DFT results

La2Lu2In2O (I4/mmm)
functional: HSE06
lowest optical phonon frequency at Γ (imaginary shown as negative): 71.27 cm^-1

Ag4CuAl5 (P4/mmm)
functional: MACE-MPA-0 (machine-learned potential)
lowest optical phonon frequency at Γ (imaginary shown as negative): 21.95 cm^-1

Hf4Pt4InGaSb2 (I-4)
functional: PET-OMat-S (machine-learned potential)
lowest optical phonon frequency at Γ (imaginary shown as negative): 90.56 cm^-1

Sc4RhCo3 (P4/mmm)
functional: SevenNet-l3i5 (machine-learned potential)
lowest optical phonon frequency at Γ (imaginary shown as negative): 46.88 cm^-1

WFe2Ni (P4/mmm)
functional: PBEsol
lowest optical phonon frequency at Γ (imaginary shown as negative): 156.9 cm^-1

Ru2Co4Ag (R3m)
functional: MACE-MPA-0 (machine-learned potential)
lowest optical phonon frequency at Γ (imaginary shown as negative): 50.70 cm^-1

Ca2MgCo2 (Immm)
functional: HSE06
remark: doubtful: the run may have ended in a false, metastable or unconverged electronic or spin state
lowest optical phonon frequency at Γ (imaginary shown as negative): -356.8 cm^-1

ZrCo2P2 (I4/mmm)
functional: PBEsol
lowest optical phonon frequency at Γ (imaginary shown as negative): 156.0 cm^-1

Au2In2Te3S (C2)
functional: PET-OMAD-S (machine-learned potential)
lowest optical phonon frequency at Γ (imaginary shown as negative): 20.61 cm^-1

TiTa2NiAl8 (Pmm2)
functional: PET-OMat-S (machine-learned potential)
lowest optical phonon frequency at Γ (imaginary shown as negative): 73.48 cm^-1

Ir2CdGa (Fm-3m)
functional: PET-MAD-S 1.6 (machine-learned potential)
lowest optical phonon frequency at Γ (imaginary shown as negative): 113.2 cm^-1

ZrRuFePb (F-43m)
functional: optPBE-vdW
lowest optical phonon frequency at Γ (imaginary shown as negative): 155.6 cm^-1

LaSH (P-6m2)
functional: LDA
lowest optical phonon frequency at Γ (imaginary shown as negative): 213.0 cm^-1

Ir4Rh4Zn4Al3Ga (P-42m)
functional: PET-OMAD-S (machine-learned potential)
lowest optical phonon frequency at Γ (imaginary shown as negative): 93.03 cm^-1

C7H5IO2 (P2_1), P = 1.5 GPa
functional: rVV10
lowest optical phonon frequency at Γ (imaginary shown as negative): 34.93 cm^-1

Sn6Si3C (I-4m2)
functional: PET-OMat-S (machine-learned potential)
lowest optical phonon frequency at Γ (imaginary shown as negative): 35.58 cm^-1